DFT results

According to r2SCAN ΔSCF on r2SCAN+rVV10 geometries, a surface Ru atom (bonded to H and 9 Ru, and to C of the adsorbate; 0.1 Å above the adsorbate-free surface's top heavy atom; one of 2 alike) beside reacted SiH3(NEt2) (split into C4H10NSi (on Ru) and 3 × H (on Ru)) on bare Ru(0001) surface (adsorbate coverage of 0.99 per nm²) (remark: its lab check passed, but had no case like this; other products may be lower) has a Ru 3d5/2 BE (vs. EF, one-point calibration to experiment) of 279.80 eV, a Ru 3d5/2 CLS relative to the substrate component of -0.19 eV, an initial-state Ru 3d5/2 chemical shift referenced to the substrate signal of -0.16 eV and a relaxation contribution to the Ru 3d5/2 chemical shift with respect to the substrate peak of -0.03 eV.